When amorphous Si₀.₇₉Al₀.₁₂Zr₀.₀₉O₀.₄₉₆N₀.₉₆₃ is calculated with r²SCAN+rVV10 (remark: a learned potential made the glass), the isochoric specific heat capacity from harmonic phonons at 100 K is 0.180 J g⁻¹ K⁻¹, the isochoric specific heat capacity from harmonic phonons at 150 K is 0.321 J g⁻¹ K⁻¹, the isochoric specific heat capacity from harmonic phonons at 200 K is 0.449 J g⁻¹ K⁻¹, the isochoric specific heat capacity from harmonic phonons at 250 K is 0.558 J g⁻¹ K⁻¹, the isochoric specific heat capacity from harmonic phonons at 300 K is 0.650 J g⁻¹ K⁻¹ and the isochoric specific heat capacity from harmonic phonons at 400 K is 0.787 J g⁻¹ K⁻¹.
We ran r²SCAN+rVV10 on amorphous 54.6Al₂O₃-31.9HfO₂-13.4La₂O₃ (mol%) (remark: a learned potential made the glass) and found that its isochoric specific heat capacity from harmonic phonons at 100 K is 0.165 J g⁻¹ K⁻¹, its isochoric specific heat capacity from harmonic phonons at 150 K is 0.261 J g⁻¹ K⁻¹, its isochoric specific heat capacity from harmonic phonons at 200 K is 0.342 J g⁻¹ K⁻¹, its isochoric specific heat capacity from harmonic phonons at 250 K is 0.406 J g⁻¹ K⁻¹, its isochoric specific heat capacity from harmonic phonons at 300 K is 0.455 J g⁻¹ K⁻¹ and its isochoric specific heat capacity from harmonic phonons at 400 K is 0.521 J g⁻¹ K⁻¹.
When Co₇₅B₁₅Fe₁₀ glass is calculated with DFT (r2SCAN) (remark: a learned potential made the glass), the isochoric specific heat capacity from harmonic phonons at 100 K is 0.230 J g⁻¹ K⁻¹, the isochoric specific heat capacity from harmonic phonons at 150 K is 0.321 J g⁻¹ K⁻¹, the isochoric specific heat capacity from harmonic phonons at 200 K is 0.373 J g⁻¹ K⁻¹, the isochoric specific heat capacity from harmonic phonons at 250 K is 0.405 J g⁻¹ K⁻¹, the isochoric specific heat capacity from harmonic phonons at 300 K is 0.425 J g⁻¹ K⁻¹ and the isochoric specific heat capacity from harmonic phonons at 400 K is 0.449 J g⁻¹ K⁻¹.
When amorphous 25.8Y₂O₃-47.8ZrO₂-26.4HfO₂ (mol%) is calculated with r²SCAN+rVV10 (remark: a learned potential made the glass), the isochoric specific heat capacity from harmonic phonons at 100 K is 0.163 J g⁻¹ K⁻¹, the isochoric specific heat capacity from harmonic phonons at 150 K is 0.249 J g⁻¹ K⁻¹, the isochoric specific heat capacity from harmonic phonons at 200 K is 0.315 J g⁻¹ K⁻¹, the isochoric specific heat capacity from harmonic phonons at 250 K is 0.362 J g⁻¹ K⁻¹, the isochoric specific heat capacity from harmonic phonons at 300 K is 0.395 J g⁻¹ K⁻¹ and the isochoric specific heat capacity from harmonic phonons at 400 K is 0.436 J g⁻¹ K⁻¹.
When amorphous 80.8SnO₂-15.5ZnO-3.6Ga₂O₃ (mol%) is calculated with r²SCAN+rVV10 (remark: a learned potential made the glass), the isochoric specific heat capacity from harmonic phonons at 100 K is 0.165 J g⁻¹ K⁻¹, the isochoric specific heat capacity from harmonic phonons at 150 K is 0.245 J g⁻¹ K⁻¹, the isochoric specific heat capacity from harmonic phonons at 200 K is 0.308 J g⁻¹ K⁻¹, the isochoric specific heat capacity from harmonic phonons at 250 K is 0.355 J g⁻¹ K⁻¹, the isochoric specific heat capacity from harmonic phonons at 300 K is 0.390 J g⁻¹ K⁻¹ and the isochoric specific heat capacity from harmonic phonons at 400 K is 0.434 J g⁻¹ K⁻¹.
When amorphous In61Zn28Sn11 oxide is calculated with r²SCAN+rVV10 (remark: a learned potential made the glass), the isochoric specific heat capacity from harmonic phonons at 500 K is 0.444 J g⁻¹ K⁻¹ and the isochoric specific heat capacity from harmonic phonons at 600 K is 0.456 J g⁻¹ K⁻¹.
When amorphous H₃₀B₂₉N₂₁Si₂₀ (density 1.978 g/cm³) is calculated with r²SCAN+rVV10 (remark: a learned potential made the glass), the isochoric specific heat capacity from harmonic phonons at 500 K is 1.38 J g⁻¹ K⁻¹ and the isochoric specific heat capacity from harmonic phonons at 600 K is 1.51 J g⁻¹ K⁻¹.
We ran r²SCAN+rVV10 on amorphous Sb₃₅As₂₀Sn₁₅Se₃₀ (remark: a learned potential made the glass) and found that its isochoric specific heat capacity from harmonic phonons at 500 K is 0.249 J g⁻¹ K⁻¹ and its isochoric specific heat capacity from harmonic phonons at 600 K is 0.250 J g⁻¹ K⁻¹.
When amorphous 66.7HfO₂-11.1Al₂O₃-22.2ZrO₂ (mol%) is calculated with r²SCAN+rVV10 (remark: a learned potential made the glass), the isochoric specific heat capacity from harmonic phonons at 500 K is 0.397 J g⁻¹ K⁻¹ and the isochoric specific heat capacity from harmonic phonons at 600 K is 0.411 J g⁻¹ K⁻¹.
When amorphous As₃₁Ge₁₃Se₅₆ is calculated with r²SCAN+rVV10 (remark: a learned potential made the glass), the isochoric specific heat capacity from harmonic phonons at 100 K is 0.220 J g⁻¹ K⁻¹, the isochoric specific heat capacity from harmonic phonons at 150 K is 0.265 J g⁻¹ K⁻¹, the isochoric specific heat capacity from harmonic phonons at 200 K is 0.288 J g⁻¹ K⁻¹, the isochoric specific heat capacity from harmonic phonons at 250 K is 0.300 J g⁻¹ K⁻¹, the isochoric specific heat capacity from harmonic phonons at 300 K is 0.307 J g⁻¹ K⁻¹ and the isochoric specific heat capacity from harmonic phonons at 400 K is 0.314 J g⁻¹ K⁻¹.
When Ni₆₁Au₂₂B₁₇ glass is calculated with DFT (r2SCAN) (remark: a learned potential made the glass; the alloy has partly unmixed), the isochoric specific heat capacity from harmonic phonons at 500 K is 0.294 J g⁻¹ K⁻¹ and the isochoric specific heat capacity from harmonic phonons at 600 K is 0.298 J g⁻¹ K⁻¹.
We ran r²SCAN+rVV10 on amorphous Ge₄₀Se₆₀ (remark: a learned potential made the glass) and found that its isochoric specific heat capacity from harmonic phonons at 100 K is 0.222 J g⁻¹ K⁻¹, its isochoric specific heat capacity from harmonic phonons at 150 K is 0.267 J g⁻¹ K⁻¹, its isochoric specific heat capacity from harmonic phonons at 200 K is 0.290 J g⁻¹ K⁻¹, its isochoric specific heat capacity from harmonic phonons at 250 K is 0.302 J g⁻¹ K⁻¹, its isochoric specific heat capacity from harmonic phonons at 300 K is 0.309 J g⁻¹ K⁻¹ and its isochoric specific heat capacity from harmonic phonons at 400 K is 0.316 J g⁻¹ K⁻¹.